Calculated properties

| compound | system | theory | remark | reaction energy with the separated products as the final state [eV] | desorption energy of the volatile product [eV] |
|---|---|---|---|---|---|
| H-terminated Si(111) with one H per top-layer Si atom | etch step (*Si)GeH(OH)2 → *SiH + Ge(OH)2(g) (Ge(OH)2 leaving), 1.15 nm² cell | RPBE//r2SCAN+rVV10 | r2SCAN+rVV10 missed its lab check on desorption | -0.01 | -0.11 |